Computed values

Task: estimate the OFR2 result for Ti2NbMoN4 (P-6m2).
Answer: E_f -1.36 eV per atom

Q: What does rev-vdW-DF2 give for La2Ir (Pnnm) (remark: doubtful: it includes the strain energy of another functional's geometry)?
A: The E_f is -0.57 eV per atom.

Task: estimate the optB88-vdW result for HfZrS2Te2 (P3m1).
Answer: E_f -1.36 eV per atom

Q: What does LDA give for Hf4S5Te3 (Pm) (remark: doubtful: it includes the strain energy of another functional's geometry)?
A: The E_f is -1.35 eV per atom.

Q: What does r2SCAN give for ScSbTi4O11 (Cm)?
A: The E_f is -3.03 eV per atom.

Q: What does vdW-DF2 give for TiNbCSi (Pmm2)?
A: The E_f is -0.22 eV per atom.

Q: What does PBEsol give for Ba2SnGeO6 (P21)?
A: The E_f is -2.24 eV per atom.

Q: What does HSE06 give for GaAlAsN (R3m) (remark: doubtful: it includes the strain energy of another functional's geometry)?
A: The E_f is -0.34 eV per atom.